Computed values

[PBEsol on r2SCAN+rVV10 geometries] a free-standing (101) film of 6 cation layers cut from tetragonal (P42/nmc) ZrO2, indexed on a 3.6 × 3.6 × 5.2 Å cell, bare, doped with 1 Ge for Zr per 45 Å² cell, dopants in the outermost cation layer (remark: the same calculation in r2SCAN+rVV10 missed its lab check): segregation energy from the film's middle (negative if favorable) = 0.019 eV per Ge
[PBEsol on r2SCAN+rVV10 geometries] a free-standing (-111) film of 6 cation layers cut from monoclinic (P21/c) Hf0.5Zr0.5O2, Hf and Zr in alternate planes, bare, doped with 1 Ge for Hf per 44 Å² cell, dopants in the outermost cation layer (remark: the same calculation in r2SCAN+rVV10 missed its lab check): segregation energy from the film's middle (negative if favorable) = -0.546 eV per Ge